First-principles data

HISS gives a near-interface H-decorated O_C defect in the polar-face SiO2/4H-SiC stack (at a depth of 4.2 Å in 4H-SiC, measured from interface 1 between its Si face (0001) and SiO2) (remark: one site in one model; a metastable level in HSE06; the same calculation in HSE06 missed its lab check) an ε(+3/+2) − E_VBM, 4H-SiC of 1.67 eV.